* NaAgLuF5 (space group C2221): DFT (r2SCAN) average volume per atom 14.1 Å3/atom
* MnPdF6 (space group R-3): r2SCAN+U average volume per atom 12.4 Å3/atom
* Mn8Al9Si7 (space group P4mm): DFT (r2SCAN) average volume per atom 12.0 Å3/atom
* CsHf2Se6 (space group Immm): hybrid DFT (HSE06) average volume per atom 26.5 Å3/atom